[r2SCAN+rVV10] Cmcm Zr3AlN(001) on P63mc AlN(10-10): shortest interatomic distance across the interface = 1.95 Å, dipole-induced potential shift at the interface = 0.313 eV
[r2SCAN+rVV10] Pt(111) [Fm-3m]/Ga2O3(0001) [R-3c]: shortest interatomic distance across the interface = 2.48 Å, dipole-induced potential shift at the interface = 0.557 eV
[r2SCAN+rVV10] AuSn4(010) [Ccce]/HfO2(11-1) [P21/c]: shortest interatomic distance across the interface = 2.14 Å, dipole-induced potential shift at the interface = 0.480 eV
[r2SCAN+rVV10] YGe(010) [Cmcm]/NaBr(110) [Fm-3m]: shortest interatomic distance across the interface = 3.03 Å, dipole-induced potential shift at the interface = 0.622 eV